Ca2SrO3 (space group P-3m1, no. 164), (10-10) surface, film thickness 9.0 Å / DFT-HSE06 / surface formation energy: 1.9 J/m^2
V2TiSe6 (space group C2/m, no. 12), two-dimensional crystal, 2 ML / r²SCAN+D3(BJ) / density of electronic states g(E) within roughly 0.2 eV on either side of the Fermi level: 0.294 states/eV per atom / spin polarization near E_F: 65.37 % / largest atomic spin magnetic moment: 1.351 μB
Pt2Hf3Sc, thin (110)-oriented layer, thickness ≈ 8 Å, indices referred to the ordered cell, Ti substituted for the outermost Sc / DFT-HSE06 / calculated VBM–CBM gap: 0.0 eV
In2CuPd3 (space group P4/mmm, no. 123), (101) surface, film thickness 9.2 Å / DFT-r2SCAN / E_vac − E_F: 4.3 eV
Pd3Ag (space group Pm-3m), (111) surface, 4.5 Å film / DFT-PBEsol / surface formation energy: 1.5 J/m^2
NbHf3N4 (space group R-3m, no. 166), (11-20) surface, film thickness 7.9 Å / HISS (remark: doubtful: it includes the strain energy of another functional's geometry) / surface formation energy: 2.9 J/m^2
BiAcKCsTe4 (space group P2/m, no. 10) / DFT-PBEsol (remark: doubtful) / electron band mass: 0.23 m0
AlSiP (space group P3m1, no. 156), In_Al center (next to 3 P and 1 Si), 1-in-18 replacement / r²SCAN+D4 / ΔE_sub: 0.7 eV
RuNb2 (space group I4/mmm, no. 139), N_i[0] center, Ru-rich limit, 27-atom supercell / DFT-HSE06 (remark: doubtful: it includes the strain energy of another functional's geometry) / ΔE_f: -1.0 eV
CdMg2Te3 (space group Cc, no. 9) / DFT-r2SCAN / unit-cell edge length a: 7.955 angstrom / b-axis length: 13.78 angstrom / c: 7.958 angstrom
ZnNi2Co (space group I4/mmm, no. 139), (100) surface, film thickness 7.1 Å / HSE12 / calculated VBM–CBM gap: 0.0 eV
Co8Ir2AlTi (space group P-4m2, no. 115) / revTPSS (remark: doubtful) / net magnetization: 1.1 Bohr magnetons per atom